S substituted for one Ta atom 0.6 Å beneath the N-terminated (10-11) surface of ε-TaN, S moves off-site on relaxation by rev-vdW-DF2 (remark: metastable, as the impurity lies over 1 eV lower away from the site) => S z-coordinate relative to the top atoms of the clean slab (positive towards vacuum) 0.66 angstrom, distance of S from the ideal lattice position 1.85 angstrom, distance between S and the closest N atom 1.74 angstrom, distance between S and the closest Ta atom 2.51 angstrom, Bader charge on S -0.13 e, greatest distance moved by a host atom 0.25 angstrom
TiN(100) surface with one N atom 2.1 Å below it replaced by S by rev-vdW-DF2 => S z-coordinate relative to the top atoms of the clean slab (positive towards vacuum) -2.04 angstrom, distance of S from the ideal lattice position 0.10 angstrom, distance between S and the closest Ti atom 2.23 angstrom, Bader charge on S -1.23 e, greatest distance moved by a host atom 0.36 angstrom
S in place of one Mo atom 4.6 Å below the Mo/Si-terminated tetragonal MoSi2(110) surface, S relaxes off the site by rev-vdW-DF2 => S z-coordinate relative to the top atoms of the clean slab (positive towards vacuum) -4.05 angstrom, distance of S from the ideal lattice position 0.89 angstrom, distance between S and the closest Si atom 2.28 angstrom, distance between S and the closest Mo atom 2.56 angstrom, Bader charge on S -1.28 e, greatest distance moved by a host atom 0.34 angstrom